DFT results

| crystal | symmetry | system | method | remark | energy of formation [eV] |
|---|---|---|---|---|---|
| LaPdCu4 | R3m | neutral Cu vacancy (11-fold site), 24-atom cell, from the pure elements | DFT (PBEsol) | - | 0.9 |
| rhombohedral GeSe | No. 160 | neutral selenium antisite on the germanium site (SeGe), Ge-rich environment, 32 atoms per supercell | rev-vdW-DF2 | - | 1.9 |
| monoclinic AlCo | No. 12 | neutral aluminum antisite on the cobalt site (AlCo), Al-rich environment, 36 atoms per supercell | MACE-MPA-0 (machine-learned potential) | - | -0.4 |
| Sr4CaCl10 | Immm | neutral Ca interstitial, 30-atom cell, from the pure elements | vdW-DF-cx | doubtful: it includes the strain energy of another functional's geometry | 2.4 |
| 2H-WS2 | - | neutral vacant sulfur site (VS), S-rich environment, 24 atoms per supercell | PET-OMat-S (machine-learned potential) | doubtful: it includes the strain energy of another functional's geometry | 3.0 |
| trigonal TiVNb2N4 | No. 164 | neutral niobium antisite on the vanadium site (Nb_V), pure-element reservoirs, 32-atom supercell | DFT (PBEsol) | - | 0.1 |
| trigonal WTaSe2Te2 | No. 156 | neutral interstitial tantalum (Ta_i), pure-element reservoirs, 24-atom supercell | PET-OMAD-S (machine-learned potential) | doubtful: it includes the strain energy of another functional's geometry | 2.8 |
| ilmenite-type SnMnO3 | - | neutral interstitial manganese (Mn_i), pure-element reservoirs, 40-atom supercell | r2SCAN meta-GGA | doubtful: it includes the strain energy of another functional's geometry | 2.5 |